DFT results

We ran RPBE on rescaled r2SCAN geometries on He migration by the interstitial mechanism in TiC [Fm-3m] (at rest He takes a site of C and pushes that atom out) (remark: not checked against measurements; reaching this path from the most stable site may cost more) and found that its E$_{m}$ (3D diffusion, without ZPE) is 1.47 eV and its migration energy E$_{m}$ for three-dimensional diffusion including r2SCAN ZPE is 1.51 eV.
We ran r2SCAN meta-GGA on an extra O atom in amorphous Ti60Ni40 (mean over cells, without zero-point energy) (remark: not checked against measurements; for H in metallic glasses such barriers are mostly above the measured ones; a learned potential made the glass) and found that its activation energy Q$_{p}$ for permeation from gaseous triplet O$_{2}$ on a per-atom basis is -3.64 eV and its activation energy of the diffusion coefficient is 2.24 eV.